r2SCAN+rVV10 predicts that NOClF₄ [I4cm] has an average Bader charge of N of 1.02 e, an average Bader charge of Cl of 1.26 e, an average Bader charge of O of -0.31 e and an average Bader charge of F of -0.49 e.
r²SCAN gives Ti2Fe4GaAl [P4/mmm] an average Bader charge of Ti of 1.29 e, an average Bader charge of Fe of -1.00 e, an average Bader charge of Ga of -0.19 e and an average Bader charge of Al of 1.63 e.
r²SCAN predicts that Pd₉SnBi₂ [P4/mmm] has an average Bader charge of Pd of -0.24 e, an average Bader charge of Sn of 0.86 e and an average Bader charge of Bi of 0.65 e.
r²SCAN predicts that Ca₄PdCu [C2/c] has an average Bader charge of Ca of 1.16 e, an average Bader charge of Pd of -2.18 e and an average Bader charge of Cu of -2.47 e.
r²SCAN predicts that Cu₄Zn₂Ga₃ [C2/m] has an average Bader charge of Cu of -0.20 e, an average Bader charge of Zn of 0.13 e and an average Bader charge of Ga of 0.18 e.
r²SCAN gives FeRh12Pt3 [P4/mmm] an average Bader charge of Fe of 0.78 e, an average Bader charge of Rh of 0.01 e and an average Bader charge of Pt of -0.30 e.
r2SCAN+rVV10 predicts that Ba3GdLuS6 [R-3c] has an average Bader charge of Ba of 1.49 e, an average Bader charge of Gd of 1.89 e, an average Bader charge of Lu of 1.93 e and an average Bader charge of S of -1.38 e.
r²SCAN gives Nb₄SiC₂ [Cmcm] an average Bader charge of Nb of 1.25 e, an average Bader charge of Si of -1.28 e and an average Bader charge of C of -1.86 e.
r²SCAN gives Ba₇Sr₅W₄N₁₆ [P2₁] an average Bader charge of Ba of 1.43 e, an average Bader charge of Sr of 1.50 e, an average Bader charge of W of 2.26 e and an average Bader charge of N of -1.66 e.
r²SCAN gives MnFe₁₄Zn [Cmmm] an average Bader charge of Mn of 0.26 e, an average Bader charge of Fe of -0.01 e and an average Bader charge of Zn of -0.13 e.
r2SCAN+rVV10 gives Cs₂HgCl₂F₂ [I4/mmm] an average Bader charge of Cs of 0.88 e, an average Bader charge of Hg of 1.09 e, an average Bader charge of Cl of -0.64 e and an average Bader charge of F of -0.79 e.
r²SCAN gives PbGdF₅ [C2/c] an average Bader charge of Pb of 1.65 e, an average Bader charge of Gd of 2.35 e and an average Bader charge of F of -0.80 e.
r2SCAN+rVV10 gives K₂Sc₂PuS₆ [C2/m] an average Bader charge of K of 0.82 e, an average Bader charge of Sc of 1.88 e, an average Bader charge of Pu of 1.97 e and an average Bader charge of S of -1.23 e.
r2SCAN+rVV10 gives Tl₂MgBr₈ [C2/c] an average Bader charge of Tl of 1.08 e, an average Bader charge of Mg of 1.71 e and an average Bader charge of Br of -0.48 e.
r²SCAN predicts that YSF [P6₃/mmc] has an average Bader charge of Y of 2.20 e, an average Bader charge of S of -1.38 e and an average Bader charge of F of -0.82 e.
r2SCAN+U predicts that CsBaCr₃F₁₂ [C2/c] has an average Bader charge of Cs of 0.95 e, an average Bader charge of Ba of 1.77 e, an average Bader charge of Cr of 2.07 e and an average Bader charge of F of -0.75 e.
r2SCAN+rVV10 gives Ba4Ge2Te5Se3 [P1] an average Bader charge of Ba of 1.45 e, an average Bader charge of Ge of 0.66 e, an average Bader charge of Te of -0.83 e and an average Bader charge of Se of -0.99 e.
r2SCAN+U predicts that Mg₃₀ZnTiO₃₂ [P4/mmm] has an average Bader charge of Mg of 1.74 e, an average Bader charge of Zn of 1.30 e, an average Bader charge of Ti of 1.51 e and an average Bader charge of O of -1.72 e.
r2SCAN+U predicts that GdCrSO₆ [P-31c] has an average Bader charge of Gd of 2.30 e, an average Bader charge of Cr of 1.87 e, an average Bader charge of S of 3.35 e and an average Bader charge of O of -1.25 e.
r²SCAN predicts that La₄Pd₃Ga [Pmm2] has an average Bader charge of La of 1.34 e, an average Bader charge of Pd of -1.41 e and an average Bader charge of Ga of -1.13 e.
r²SCAN gives Mg₃ZrNi₈ [R3m] an average Bader charge of Mg of 1.58 e, an average Bader charge of Zr of 1.49 e and an average Bader charge of Ni of -0.78 e.
r²SCAN gives Ca₂GeN₂ [Cmce] an average Bader charge of Ca of 1.46 e, an average Bader charge of Ge of 0.65 e and an average Bader charge of N of -1.78 e.
r²SCAN gives Ca₈Pd₃Ag₂ [Cmmm] an average Bader charge of Ca of 1.27 e, an average Bader charge of Pd of -1.99 e and an average Bader charge of Ag of -2.08 e.
r²SCAN predicts that ThIrGa [P-62m] has an average Bader charge of Th of 1.72 e, an average Bader charge of Ir of -1.77 e and an average Bader charge of Ga of 0.05 e.